H6Li2O6Pt [P-3, no. 147], point defect Cd_Li, 1 of 6 replaced
functional: rSCAN
net magnetic moment of the simulation cell (spin only): 1 Bohr magnetons
largest local magnetic moment (spin contribution): 0.206 Bohr magnetons

Al6Cu5Rh [Cmmm, no. 65]
functional: PBEsol
bulk elastic modulus: 146 GPa

ScVO3 [Pnma], neutral V vacancy, 40-atom cell
functional: r2SCAN
net magnetic moment of the simulation cell (spin only): 11 Bohr magnetons
largest local magnetic moment (spin contribution): 1.573 Bohr magnetons

Ba2AuIn4Ge3 [P-4m2]
functional: r2SCAN
formation energy per atom: -0.45 eV/atom

CoO6RuSr [P312, no. 149]
functional: PBEsol
largest local magnetic moment (spin contribution): 0.614 Bohr magnetons

Be3S2Se [C2/m, no. 12]
functional: HSE06+D3
avg. distance from Se to its 4 NNs: 2.233 angstrom
avg. distance from S to its 4 NNs: 2.102 angstrom

Pt3V2Zn(101) [P4/mmm, no. 123], slab thickness = 10.6 Å
functional: PBEsol
specific surface energy: 2.63 J m-2

RbCuO2 [C2/c], (100) surface, 12.7 Å film
functional: HSE06
computed minimum direct energy gap: 2.614 eV

Ni5Ta [C2/m, no. 12]
functional: MACE-MPA-0 (machine-learned potential)
bulk elastic modulus: 209 GPa

In3NiRh2(10-10) [P-3m1, no. 164], slab thickness = 11.6 Å
functional: r2SCAN
specific surface energy: 1.29 J m-2

ordered Cd0.4Zn0.6Se [I-4m2, no. 119]
functional: HSE06
computed minimum direct energy gap: 1.843 eV

orthorhombic perovskite NbO3Sr(100), slab thickness = 8.5 Å
functional: HSE06
mean density of states in a window of roughly ±0.2 eV centred on E_F: 0.283 states/eV per atom

Rh, point defect Mo_Rh, 1 of 27 replaced
functional: PBEsol
mean density of states in a window of roughly ±0.4 eV centred on E_F: 1.224 states/eV per atom

Co2Si2Zr [I4/mmm, no. 139], point defect Au_Si, 1 of 10 replaced
functional: r2SCAN
lattice constant a: 3.748 angstrom
lattice parameter c: 9.694 angstrom
doped-site bond distance d_avg, averaged over the 5 nearest neighbours: 2.450 angstrom
atomic volume change ΔΩ/Ω_0: 2.530 %

Cu4RhTa [F-43m, no. 216], point defect H_i (q = 0), periodic cell with 24 atoms
functional: r2SCAN
mean density of states in a window of roughly ±0.4 eV centred on E_F: 0.375 states/eV per atom

Na2Se4TaV(11-20) [P-6m2, no. 187], slab thickness = 3.5 Å
functional: HISS
net magnetic moment μ: 0.25 μ_B/atom

MnCoAlB2 [Amm2], (010) surface, 7.2 Å film
functional: HSE06
computed E_g: 0.00 eV

HgTl(110) [Pm-3m, no. 221], slab thickness = 5.3 Å
functional: SG4
work function φ: 3.76 eV

Pb3S4Sn(010) [P21/m, no. 11], slab thickness = 6.2 Å
functional: HSEsol
E_vac − E_VBM: 4.84 eV

LiAlS2 [I-42d]
functional: PBEsol
formation energy per atom: -1.28 eV/atom

Al5CoNiRu3(110) [P4mm, no. 99], slab thickness = 4.2 Å
functional: BEEF-vdW
mean density of states in a window of roughly ±0.2 eV centred on E_F: 1.033 states/eV per atom
spin polarization near E_F: -22.18 %
largest local magnetic moment (spin contribution): 1.156 Bohr magnetons

monoclinic Ge2In2O7, point defect Bi_Ge, 1 of 6 replaced
functional: HSE06
lattice constant a: 6.645 angstrom
b: 9.028 angstrom
lattice parameter c: 5.011 angstrom
doped-site bond distance d_avg, averaged over the 4 nearest neighbours: 2.065 angstrom
atomic volume change ΔΩ/Ω_0: 2.451 %

AlCo7Si8 [P1], far pair
functional: PBEsol
pair association energy (negative favors association): 0.372 eV

Br6CaCsIn(11-20) [P312, no. 149], slab thickness = 10.8 Å
functional: HSE06
average nearest-neighbour interatomic distance: 2.761 angstrom
geometric slab thickness excluding atomic radii: 10.91 angstrom
minimum distance between any two atoms: 2.516 angstrom